First-principles data

With LDA, we obtain for Sb substituting for Sn in SrSnS3 [R-3] (1 in 6) (remark: doubtful: it includes the strain energy of another functional's geometry) a substitution energy of 1.02 eV.
With r²SCAN, we obtain for Ga1 Sc4 Se1 Te2 [P2/m, monoclinic] a unit-cell edge length a of 6.970 Å, a unit-cell parameter b of 3.998 Å and a lattice constant c of 7.052 Å.
With GGA-PBEsol, we obtain for Au1 In1 Ni2 [I-4m2, tetragonal] a computed VBM–CBM gap of 0.00 eV.
With r²SCAN, we obtain for Ba1 Rh2 Sn1 [P63/mmc, hexagonal] a DOS near EF (about ±0.2 eV) of 0.645 states/eV per atom.
Calculations on Al1 La1 O3 [Imma, orthorhombic] with GGA-PBEsol yield a ΔEf of -3.40 eV atom⁻¹. When Al1 La1 O3 (perovskite, R-3c) is measured, the formation enthalpy is -1801.6 kJ/mol (298 K).
With PET-OMAD-S (machine-learned potential), we obtain for Cu1 Si1 Sr2 [R3m, rhombohedral] an atomic volume of 30.4 A^3/atom.
With r2SCAN+rVV10, we obtain for a (11-20)-oriented surface of Co1 Ni2 Si3 V3 [P3m1, trigonal] (3.7 Å thick film) (remark: doubtful: the run may have ended in a false, metastable or unconverged electronic or spin state) a magnetization M of 0.69 Bohr magnetons per atom.
With GGA-PBEsol, we obtain for a (110) thin film of Bi1 Ru2 Sc1 (with a thickness of about 9 Å) (remark: doubtful) a DOS near EF (about ±0.2 eV) of 0.764 states/eV per atom.
With r²SCAN, we obtain for LaYPo2 [P4/mmm] an atomic volume of 34.4 A^3/atom.
Calculations on a (10-10)-oriented surface of Ca1 Pt1 Sn1 [P-62m, hexagonal] (19.1 Å thick film) with HSE12s yield a DOS near EF (about ±0.2 eV) of 0.357 states/eV per atom.
With LAK, we obtain for a Se dopant on an O site (SeO) (site 4 of 4) in Ba1 Cl2 H2 O7 [C2/c, monoclinic] (1 of 14 replaced) a computed maximum gap around the Fermi energy of 3.099 eV and a computed ε(lowest unoccupied) − ε(highest occupied) of 3.099 eV.
Calculations on a neutral La vacancy in La2Co2Si [R-3m] (35-atom cell) with GGA-PBEsol yield a DOS near EF (about ±0.4 eV) of 1.050 states/eV per atom.
Calculations on a neutral Mg-on-S antisite (next to 3 Mg and 3 Pb) in MgPb3S4 [R-3m] (32-atom cell) with r²SCAN yield an average outward displacement of the defect's nearest neighbors of 0.101 Å and a largest host-atom relaxation distance of 0.473 Å.
Calculations on ordered Sn0.5Ge0.5Se2 [P-42c, tetragonal] with GGA-PBEsol yield an atomic volume of 28.2 A^3/atom.
With r²SCAN, we obtain for Bi1 Lu2 O2 [I4/mmm, tetragonal] a DOS near EF (about ±0.2 eV) of 0.106 states/eV per atom.
With PBEsol+DMFT, we obtain for VMoNi12In2 [I4/mmm] a highest long-lived on-site d-electron moment in the paramagnetic (PM) phase of 0.310 μB, a maximum instantaneous local moment of a d shell of 1.904 μB and a quasiparticle mass renormalization of 1.408.
Calculations on As substituting for S (site 2 of 2) in Rb2Ag2GeS4 [C2/c] (1 in 16) with HSE12 yield a computed ε(lowest unoccupied) − ε(highest occupied) of 1.573 eV, a total magnetic moment per cell of 1 μB and a largest atomic spin magnetic moment of 0.346 μB.
Calculations on a (11-20)-oriented surface of Cl3 Li6 N1 [P-3m1, trigonal] (5.4 Å thick film) with GGA-PBEsol yield a surface energy σ of 0.46 J m⁻².
With PET-OMAD-S (machine-learned potential), we obtain for a neutral interstitial C atom (C_{i}) in Ta1 V2 W3 [P4/mmm, tetragonal] (24-atom host supercell, chemical potentials taken from the elemental phases) a formation energy of -0.19 eV.
Calculations on Au1 Mg4 Pd1 Pt2 [R-3m, rhombohedral] with GGA-PBEsol (remark: without LO-TO splitting) yield a highest optical phonon frequency at Γ of 302 cm-1.
Calculations on Pd2GeSi [P4mm] with optB86b-vdW yield a DOS near EF (about ±0.4 eV) of 0.279 states/eV per atom.
Calculations on a (010)-oriented surface of Cd3 S2 Se1 [Cc, monoclinic] (7.3 Å thick film) with HSE yield an E_vac − E_VBM of 6.43 eV.
With HSE, we obtain for Rb2TeO2F4 [C2/m] a computed lowest direct band-gap energy E_dir of 5.217 eV.
Calculations on a neutral N vacancy (site 2 of 6) in Zr2Ti3NbN6 [Pmm2] (48-atom cell) with r2SCAN+D3(BJ)-ATM yield a DOS near EF (about ±0.4 eV) of 0.405 states/eV per atom.
Calculations on Fe3 Ga1 Ge2 [P6/mmm, hexagonal] with r²SCAN yield a DOS near EF (about ±0.4 eV) of 0.448 states/eV per atom, an electron spin polarization in an energy window around EF of -21.18 % and a largest atomic spin magnetic moment of 2.284 μB.
Calculations on a (001) thin film of F8 Ni2 Pt1 (thickness t ≈ 8 Å (ordered-cell indices)) with HISS (remark: not the ground state) yield a conduction band minimum below the vacuum level of 5.02 eV.
With r2SCAN+D3(BJ)-ATM, we obtain for a (10-10)-oriented surface of Hf1 Zr2 [P6/mmm, hexagonal] (4.3 Å thick film) a DOS near EF (about ±0.2 eV) of 1.522 states/eV per atom.
Calculations on a Fe dopant on a Ru site (FeRu) in Al1 Nb1 Ni1 Ru1 [F-43m, cubic] (1 of 8 replaced) with HSE yield a DOS near EF (about ±0.4 eV) of 0.064 states/eV per atom, an electron spin polarization in an energy window around EF of 90.58 %, a total magnetic moment per cell of 16 μB and a largest atomic spin magnetic moment of 1.919 μB.
Calculations on Rb2CaZn2Se2S2 [Cm] with r²SCAN yield a polycrystalline shear modulus in the Voigt-Reuss-Hill approximation of 18.03 GPa, an isotropic Young's modulus in the Voigt–Reuss–Hill (VRH) scheme of 44.98 GPa, a ΔE_mix vs. C2/m Rb2CaZn2Se4 and C2/m Rb2CaZn2S4 of 5.248 meV atom⁻¹, a Poisson's ratio (Voigt–Reuss–Hill average) of 0.247, an aggregate compressional wave velocity VP of 3.714 km s⁻¹ and a S-wave velocity of the polycrystalline material of 2.152 km s⁻¹.
With SCAN, we obtain for a neutral P monovacancy (VP) (site 2 of 4) in ordered In0.5Al0.5P0.5Sb0.5 [Cm, monoclinic] (32-site supercell) (remark: doubtful: the moment doesn't fit the electron count, so bands are partly filled on this k-mesh) a computed ε(lowest unoccupied) − ε(highest occupied) of 0.000 eV.
Calculations on an Au dopant on an Ag site (AuAg) in Ag1 Cu3 La2 [Fmmm, orthorhombic] (1 of 6 replaced) with r²SCAN yield a DOS near EF (about ±0.4 eV) of 0.643 states/eV per atom.
With GGA-PBEsol, we obtain for a neutral Cu monovacancy (VCu) in Cu6 O8 Sn1 [Fm-3m, cubic] (30-atom host supercell, chemical potentials taken from the elemental phases) a formation energy of 1.41 eV.